First-principles data

compound, space group, system, theory, remark, result
tetragonal Be₂SeTe, I4̄2d, "I_Se, 1 of 16 replaced", PBEsol, doubtful, substitutional energy 2.38 eV
tetragonal Ca₂ZnNAs, P4/mmm, -, LAK, -, average DOS within approximately ±0.4 eV of the Fermi level 0.074 states/eV per atom
trigonal Hf₃ZrN₂ (hafnium zirconium nitride), P3̄m1, "O_N (next to 6 Hf), 1 of 12 replaced", r2SCAN, -, substitutional energy -1.44 eV
triclinic Cs₂Rb₂Ag₃AuS₂Se₂, P1, -, HSE06, -, ΔH_f -0.79 eV per atom
orthorhombic LuFeO₃, -, "(100) facet, film 11.0 angstroms in thickness", PBEsol, "doubtful: the cells may be in different spin or electronic states, so their differences needn't come from the stated change", net spin moment 0.49 μB/atom
hexagonal Mg₄Pt₂GaGe (magnesium platinum gallium germanide), P6̄m2, "(112̄0) facet, film 6.5 angstroms in thickness", PBEsol, -, work function Φ 4.12 eV
tetragonal Nb-Ru-Al compound Nb₃Ru₄Al, P4/mmm, "Nb_Al (q = 0), 32-atom supercell, elemental reference states", r2SCAN, -, defect formation energy 1.51 eV
rhombohedral Zr₃NbC₂N₂, R3̄m, -, PBEsol, -, incompressibility 272 GPa
triclinic Mg-Ag-Pd-Al compound MgAgPdAl₂, P1̄, -, r2SCAN, -, ΔH_f -0.38 eV per atom
cubic Ru-Zn compound RuZn₆, Fm3̄m, "Cu_Zn, 1 of 24 replaced", PET-OMat-S (machine-learned potential), -, substitutional energy -0.06 eV
tetragonal MgNiSi (magnesium nickel silicide), I4/mmm, "Ge_Si, 1 of 10 replaced", PET-OMat-S (machine-learned potential), -, substitutional energy 0.16 eV
ζ-niobia, -, "Ga_Nb, 1 of 8 replaced", PBEsol, -, substitutional energy 7.58 eV